Calculated properties

alpha-quartz SiO2 [P3221], Al on Si's site next to Ge on Si's site, net spin 1 μB at charge 0 and 0 μB at charge -1 | HISS (remark: the carrier changes its orbital on the way; such barriers missed their lab check, and real ones can be far lower) | Marcus hole-capture barrier, q = -1: 0.04 eV